Computed values

r2SCAN run on monoclinic intermetallic Ca2AgAu3 (Cm) finished: zz component of the Ag electric-field-gradient tensor in its principal axis system = 6.80 ×10²¹ V/m², Ag-site field-gradient asymmetry parameter = 0.39
r2SCAN run on tetragonal intermetallic V5Cr4Zn (P4/mmm) finished: zz component of the Zn electric-field-gradient tensor in its principal axis system = -1.82 ×10²¹ V/m², Zn-site field-gradient asymmetry parameter = 0.00, modulus of the zinc nuclear quadrupole coupling e²Qq/h = 5.37 MHz, frequency of the uppermost Zn NQR line = 1.61 MHz
r2SCAN run on rhombohedral lanthanum aluminum hydride (LaAlH6) (R-3m) finished: zz component of the La electric-field-gradient tensor in its principal axis system = -0.33 ×10²¹ V/m², La-site field-gradient asymmetry parameter = 0.00, modulus of the lanthanum nuclear quadrupole coupling e²Qq/h = 1.67 MHz, frequency of the uppermost La NQR line = 0.357 MHz, zz component of the Al electric-field-gradient tensor in its principal axis system = -1.96 ×10²¹ V/m², Al-site field-gradient asymmetry parameter = 0.00
r2SCAN run on La2Co2Sn2C (C2/m) finished: zz component of the La electric-field-gradient tensor in its principal axis system = -5.17 ×10²¹ V/m², La-site field-gradient asymmetry parameter = 0.95, modulus of the lanthanum nuclear quadrupole coupling e²Qq/h = 25.8 MHz, frequency of the uppermost La NQR line = 4.98 MHz, zz component of the Co electric-field-gradient tensor in its principal axis system = 4.45 ×10²¹ V/m², Co-site field-gradient asymmetry parameter = 0.23